1. SiN2 (space group Pa-3, #205): GW (G0W0 from r2SCAN) theoretical band gap Eg 7.10 eV
2. AlGa3N2P2 (space group P3m1, #156): PBEsol enthalpy of formation -0.37 eV atom⁻¹
3. Hg3CdSTe3 (space group Amm2, #38), +1.6% biaxial strain in the (001) plane: Stillinger-Weber (force field) strain energy per atom 2.934 meV/atom, direction-averaged in-plane stress σip (positive for tension) 0.912 GPa
4. Y6SbO12 (space group R-3, #148): PBEsol lowest ω_opt(Γ) (< 0 if imaginary) 125.2 cm⁻¹
5. ordered Hf0.25Zr0.75C (space group Pm-3m, #221): HSE06 theoretical band gap Eg 0.00 eV
6. InGa2AlAs4 (indium gallium aluminum arsenide) (space group I-4, #82): MS2 theoretical band gap Eg 1.06 eV
7. Fe2CoGa (space group F-43m): LDA (remark: doubtful: it includes the strain energy of another functional's geometry) enthalpy of formation -0.12 eV atom⁻¹
8. Sn2In2Te5 (tin indium telluride) (space group Cm, #8): r2SCAN density of states within about 0.2 eV of the Fermi energy 0.297 states/eV per atom
9. CsHF (space group C2/m), at 3 GPa: PBEsol V/N 18.5 Å³ per atom
10. ZrHfNbN3 (zirconium hafnium niobium nitride) (space group P3m1, #156): PET-OMat-S (machine-learned potential) (remark: without LO-TO splitting) ω_max(Γ) 520 cm⁻¹
11. GaIn3S4Te2 (space group Cm, #8): r2SCAN average distance between Ga and its 4 nearest neighbours 2.389 Å, average distance between In and its 4 nearest neighbours 2.576 Å
12. FrCsPb2F6 (space group Fm-3m): PBEsol hole effective mass (harmonic mean over directions) 0.330 m₀, Hill-averaged shear modulus GH 17.68 GPa, VRH-averaged elastic modulus E 46.87 GPa, highest phonon frequency at q = 0 for the cell used in the calculation 418.2 cm⁻¹, Poisson's ratio (Hill) 0.326, polycrystalline P-wave velocity 3.232 km/s
13. intermetallic CaNiGa2 (space group Cmcm, #63), on the lattice of CaZnGa2: HSE06 theoretical band gap Eg 0.00 eV
14. Ta2WRu2 (space group I4mm): mBEEF (remark: doubtful: it includes the strain energy of another functional's geometry) enthalpy of formation -0.10 eV atom⁻¹
15. SrAl2O4 (strontium aluminum oxide) (space group Fd-3m, #227): MACE-MPA-0 (machine-learned potential) (remark: without LO-TO splitting) ω_max(Γ) 745 cm⁻¹
16. Ba2ZnO2Br2 (space group C2/m): OFR2 V/N 24.1 Å³ per atom
17. intermetallic TiIrRuSn (space group I-4m2, #119): LDA lowest ω_opt(Γ) (< 0 if imaginary) 132.4 cm⁻¹
18. Na2InGaH4 (sodium indium gallium hydride) (space group Amm2, #38), +1.6% uniaxial strain along [001]: optB88-vdW theoretical minimum direct energy gap 0.937 eV
19. Ta2PdSb3 (tantalum palladium antimonide) (space group P-4m2, #115): SCAN V/N 19.9 Å³ per atom
20. SrV2O6 (strontium vanadium oxide) (space group C2/m, #12): PBEsol total (electronic + ionic) dielectric constant 11.3
21. BTe (space group P-3m1): LDA lowest ω_opt(Γ) (< 0 if imaginary) 92.19 cm⁻¹
22. Rb2SBr4 (space group I4/mmm, #139): LDA hole effective mass (harmonic mean over directions) 3.640 m₀, Hill-averaged shear modulus GH 8.89 GPa, VRH-averaged elastic modulus E 22.26 GPa, C11 27.47 GPa, C12 8.35 GPa
23. BiBa4As3O10 (space group P1, #1): PBEsol (remark: without LO-TO splitting) ω_max(Γ) 705 cm⁻¹
24. RuPdP (ruthenium palladium phosphide) (space group F-43m, #216): optB88-vdW V/N 14.9 Å³ per atom
25. MgZn4O5 (space group I-4m2): MS-PBEl effective mass of electrons 0.20 m₀
26. intermetallic TaCu (space group Pnma, #62): r2SCAN+SOC enthalpy of formation 0.18 eV atom⁻¹
27. Ag2CuTaTe4 (silver copper tantalum telluride) (space group P-42m, #111): r2SCANh theoretical minimum direct energy gap 2.323 eV
28. orthorhombic BaSi2 (space group Pnma, #62), +0.8% biaxial strain in the (010) plane: PBEsol0 theoretical band gap Eg 2.00 eV; vs experiment: unstrained BaSi2 (orthorhombic BaSi2 type, Pnma): band gap = 1.3 eV (300 K, indirect)
29. intermetallic Al3Ni2 (space group Immm, #71): BEEF-vdW V/N 13.5 Å³ per atom
30. TaSn2Sb3O12 (space group P1, #1): r2SCAN (remark: doubtful: two programs disagree under PBEsol) theoretical band gap Eg 0.86 eV
31. InYGe2O7 (space group C2, #5): r2SCAN+D3(BJ) one-third of the trace of the high-frequency dielectric tensor 3.438, static refractive index n(0) averaged over directions 1.854
32. Zr2C (zirconium carbide) (space group P-31m, #162): PET-OMAD-S (machine-learned potential) V/N 16.4 Å³ per atom